{"compound": "Al2CS", "space_group": "I-42d", "system": "(110) surface, 5.3 Å film", "method": "GGA-PBEsol", "ionization energy [eV]": 5.16}
{"compound": "La2AgP2O(110) slab", "space_group": "C2/m", "system": "12.1 Å film", "method": "MS0", "ionization energy [eV]": 3.11}
{"compound": "Pb2SeTe(100) slab", "space_group": "I41/amd", "system": "12.6 Å film", "method": "r2SCAN meta-GGA", "ionization energy [eV]": 4.66}
{"compound": "AlB5N6(100) slab", "space_group": "C2", "system": "11.9 Å film", "method": "TASK", "ionization energy [eV]": 6.98}
{"compound": "Al2SbBi", "system": "thin (110)-oriented layer, about 9 Å thick, with P for the outermost Bi", "method": "GGA-PBEsol", "ionization energy [eV]": 4.90}
{"compound": "HfW2RuO8(010) slab", "space_group": "Cmm2", "system": "3.4 Å film", "method": "HSE06 hybrid DFT", "ionization energy [eV]": 7.35}
{"compound": "K2UO4", "space_group": "I4/mmm", "system": "(001) surface, 19.8 Å film", "method": "HSE12", "ionization energy [eV]": 5.14}
{"compound": "YHOS(010) slab", "space_group": "P21/m", "system": "3.9 Å film", "method": "DFT-LDA", "ionization energy [eV]": 5.21}